Simulation summary

1. Ba2PtZn2 in C2/m, monoclinic: r²SCAN lattice constant a 12.13 Å, b 4.369 Å, length of lattice vector c 12.29 Å